Simulation summary

| Compound | Symmetry | Case | Functional | Remark | Softest optical mode frequency at q = 0 (negative if unstable) [1/cm] |
|---|---|---|---|---|---|
| InAl$_{2}$ | P$\bar{3}$m1, no. 164 | - | r²SCAN | - | 44.78 |
| CaCu$_{3}$O$_{4}$ | Cmmm, no. 65 | - | MACE-MPA-0 (machine-learned potential) | - | 95.44 |
| CsRbBrI | P4/mmm | -1% uniaxial strain along [100] | optB88-vdW | - | 30.59 |
| C$_{46}$H$_{54}$Si$_{2}$ | P$\bar{1}$, no. 2 | pressure: 2 GPa | PET-MAD-S 1.6+D3(BJ) (machine-learned potential) | - | -35.67 |
| ordered Cs$_{1.5}$K$_{1.5}$Sb | R$\bar{3}$m, no. 166 | - | SG4 | - | -59.11 |
| Hg$_{5}$MgS$_{3}$Se$_{3}$ | P3m1, no. 156 | - | PET-OMat-S (machine-learned potential) | - | 17.70 |
| Cd2STe | R3m | - | Stillinger-Weber (force field) | - | 72.11 |
| CaGdSeS | P4mm, no. 99 | - | r²SCAN | not the ground state | 53.92 |
| PbHgSnS$_{3}$ | P3m1, no. 156 | - | PET-OMAD-S (machine-learned potential) | - | 48.40 |
| Co$_{4}$Cu$_{3}$Pd | P$\bar{6}$m2, no. 187 | - | MACE-MPA-0 (machine-learned potential) | - | 94.78 |
| C$_{6}$H$_{3}$I$_{3}$ | P2$_{1}$2$_{1}$2$_{1}$, no. 19 | - | rVV10 | - | 19.52 |
| Ru3Ni2Co2 | C2/m | - | MACE-MPA-0 (machine-learned potential) | - | 115.7 |